DFT results

At the r2SCAN+rVV10 level, Ti3W2O11Cl2 (P-1, triclinic) shows a net moment of 0.00 μB/atom.
At the DFT-r2SCAN level, LiCrGeO4 (Imma, orthorhombic) shows an energy of formation of -2.20 eV/atom.